Simulation summary

- HfSi2/SiGe (001) metal-semiconductor junction: DFT-r2SCAN interface energy 1.41 J/m²
- Rh2Si/CdS (0001) metal-semiconductor junction: DFT-r2SCAN interface energy 1.25 J/m²
- WSi2/GaAs (110) metal-semiconductor junction: DFT-r2SCAN interface energy 1.96 J/m²
- Ru/GaAs (110) metal-semiconductor junction: DFT-r2SCAN interface energy 1.38 J/m²
- Tb/AlP (110) metal-semiconductor junction: DFT-r2SCAN interface energy -1.88 J/m²
- Sr/InAs (110) metal-semiconductor junction: DFT-r2SCAN interface energy -2.77 J/m²
- Sr/ZnS (001) metal-semiconductor junction: DFT-r2SCAN interface energy -4.12 J/m²
- Ga/InGaP2 (001) metal-semiconductor junction: DFT-r2SCAN interface energy 0.708 J/m²
- Ag/InGaAs2 (110) metal-semiconductor junction: DFT-r2SCAN interface energy 0.744 J/m²
- ZrGe2/InAs (001) metal-semiconductor junction: DFT-r2SCAN interface energy 0.0519 J/m²
- K/BP (110) metal-semiconductor junction: DFT-r2SCAN interface energy 0.938 J/m²
- Lu/Ge (111) metal-semiconductor junction: DFT-r2SCAN interface energy -2.88 J/m²